Calculated properties

hexagonal Ba3CrS5 in P63/mcm, hexagonal, (11-20) facet, outermost layer S, subsurface 2 Ba / DFT-r2SCAN / magnetic moment within the atomic spheres of the uppermost Cr atoms 2.68 μ_B
orthorhombic CuNiS2 in Cmc21, orthorhombic, (010) facet, outermost layer S, subsurface Ni / DFT-r2SCAN / magnetic moment within the atomic spheres of the uppermost Ni atoms 0.00 μ_B
rhombohedral SmFe3(BO3)4 in R32, rhombohedral, (01-12) facet, outermost layer half a plane of O, subsurface FeB, half a plane of O and O / r2SCAN+U (remark: 4f moments left out) / magnetic moment within the atomic spheres of the uppermost Fe atoms 3.80 μ_B
Rb2WBr6 in C2/m, (001) surface, ending in RbBr3 over W / r2SCAN+U+rVV10 / magnetic moment within the atomic spheres of the uppermost W atoms 1.39 μ_B
monoclinic SrNi2(PO4)2·2H2O in C2/m, monoclinic, (20-1) facet, outermost layer half a plane of SrNi2, subsurface 2 O / r2SCAN+U / magnetic moment within the atomic spheres of the uppermost Ni atoms 1.66 μ_B
monoclinic InIrO4 in P21/c, monoclinic, (001) facet, outermost layer O, subsurface O and InIr / DFT-r2SCAN / magnetic moment within the atomic spheres of the uppermost Ir atoms 0.54 μ_B
double perovskite Nd2CoMnO6, (111) facet, outermost layer O, subsurface 3 O / r2SCAN+U (remark: 4f moments left out) / magnetic moment within the atomic spheres of the uppermost Co atoms 2.46 μ_B / magnetic moment within the atomic spheres of the uppermost Mn atoms 2.67 μ_B
tetragonal Ba3CrO5 in I4/mcm, tetragonal, (101) facet, outermost layer half a plane of O, subsurface O and Ba / r2SCAN+U / magnetic moment within the atomic spheres of the uppermost Cr atoms 1.48 μ_B